DFT results

## β-Si₃N₄(0001) with NH₂ and NH coverages of 6.0 and 6.0 nm⁻², etch step (*N)2(*NH)SiF + NH3(g) → (*N)2SiF(NH2)···*NH2 (NH3 adding across the Si-N back bond (to *NH)), simulation cell of 1.50 nm²
r2SCAN+rVV10 results
length of the new Si-N bond in the product: 1.79 Å
length of the new N-H bond in the product: 1.03 Å

## α-cristobalite SiO2(101) with 4.9 NH2 per nm², reaction NH2* + aniline → NHPh* + NH3 (surface group's replacement), 1.63 nm² cell
r2SCAN+rVV10 results
remark: the surface is metastable, as it has a lower form
length of the new Si-N bond in the product: 1.71 Å

## Si(100)-2×1:H, with a single H on every dimer atom, reaction Si-H* + SiMe3(NMe2) → Si-NMe2* + SiHMe3 (SiMe3(NMe2) = (dimethylamino)trimethylsilane), A = 1.18 nm² per cell
r2SCAN+rVV10 results
length of the new Si-N bond in the product: 1.73 Å

## amorphous Si2N2O with 1.7 NH2, 3.4 OH and 3.4 NH per nm², reaction N-H* + Si2H6 → N-SiH3* + SiH4, 1.18 nm² cell
r2SCAN+rVV10 results
remark: its edge-sharing tetrahedra may be unusually reactive; one patch of a glass that a learned potential made; the slab has a lower form
length of the new Si-N bond in the product: 1.73 Å